Simulation summary

When a Cd(Al) center in AlMo2Nb2C3 [P63/mmc] (16.7% Cd-doped) is calculated with r²SCAN, the density of states within about 0.4 eV of the Fermi energy is 0.416 states/eV per atom.
We ran r2SCAN+rVV10 on an Au(Cu) center in Cu2LaSb2Se2O4 [I4/mmm] (substitution level 1/8) and found that its energy of substitution is 0.93 eV.
When Pt5Co [Cmmm] is calculated with r2SCAN+rVV10, the magnetic moment per atom is 0.61 μB per atom.
We ran HSE on the (11-20) facet of TlRbS [P3m1] (film 10.7 angstroms in thickness) and found that its surface energy per unit area is 0.20 J m⁻².